We ran MS-PBEl on NbRuCoGa (F-43m) and found that its theoretical energy band gap is 0.00 eV.
When Ga5N2PAs2 (Imm2) is calculated with PBEsol, the theoretical energy band gap is 0.00 eV.
When Hf2Si (I4/mcm) is calculated with LDA, the theoretical energy band gap is 0.00 eV.
We ran HSE06+D3 on CI$_{2}$Se$_{4}$ (Pna2$_{1}$) (under 6 GPa pressure) and found that its theoretical energy band gap is 1.89 eV.